[HSE06 + one-dimensional multiphonon theory] m-zirconia, Sr-for-Zr substitution (Sr_Zr), overall spin moment 1 μB when the defect charge is -1, 0 μB when it is -2 (remark: one charge is never the lowest (negative U); the host also self-traps holes; from an extrapolated curve; near or past the s-wave limit, so it only shows fast capture; such values missed their lab check badly, and real capture can be far faster): σp (direct multiphonon, 300 K, q = -2) = 7.4e-14 cm², σp (direct multiphonon, 150 K, q = -2) = 1.6e-13 cm², σp (direct multiphonon, 450 K, q = -2) = 4.5e-14 cm², hole capture coefficient Cp at 300 K by direct multiphonon capture, initial charge state -2 = 4.8e-07 cm³/s, activation energy of the hole capture cross section near 300 K for charge state -2 = -0.03 eV
[HISS + one-dimensional multiphonon theory with HSE06 coupling] monoclinic HfO2 (P21/c), Si on Hf's site next to a vacancy of O, on the O site with 3 Hf neighbours at a mean 2.08 Å, net spin 1 μB at charge -1 and 0 μB at charge -2 (remark: such values missed their lab check badly, and real capture can be far faster): direct multiphonon electron capture cross-section at 300 K, charge state -1 = 1.9e-17 cm²